| Crystal | Space group | System | Theory | Ionisation energy [eV] |
|---|---|---|---|---|
| Hg2Mg3S4Se (11-20) | R3m, #160 | d_slab = 6.2 Å | HSE06 | 6.20 |